Calculated properties

crystal  symmetry  case  method  remark  result
Ru  P63/mmc  pair of C atoms occupying interstitial sites, 96-site cell, pair separation 2.45 Å, 3 common host neighbours, 6 Ru neighbours for each C  r2SCAN  not checked against measurements; may not be converged with the cell's size  binding energy E_b (positive values indicate an attractive interaction) -0.489 eV
α-AlF3  R-3c  Cl on F's site  HSE06  the carriers may be the host's own; a charge may not be stable  highest stable defect charge state 2 e